Simulation summary

Ti₂CSn MAX phase, under biaxial strain of +1.6% in the (0001) plane, other dimensions fixed by DFT (PBEsol) (remark: without LO-TO splitting) -> highest-frequency Γ mode without LO–TO splitting 603 cm⁻¹
CsPbBr₂I in P4/mmm, (100) biaxial strain, ε = +1.6% by DFT (PBEsol) (remark: without LO-TO splitting) -> highest-frequency Γ mode without LO–TO splitting 87 cm⁻¹